Simulation summary

LDA gives an isolated sheet of BiSb3Te6 a calculated width of the largest electronic gap close to E_F of 0.716 eV and a calculated HOMO-LUMO energy gap ΔE_HL of 0.716 eV.
PBE predicts that Se substituting for I (site 1 of 3) in CsGeBrI2 in Pmm2 (12.5% Se) (remark: doubtful: it relaxed to a cell whose proportions differ from the given one's by over 8%) has a calculated width of the largest electronic gap close to E_F of 0.962 eV and a calculated HOMO-LUMO energy gap ΔE_HL of 0.000 eV.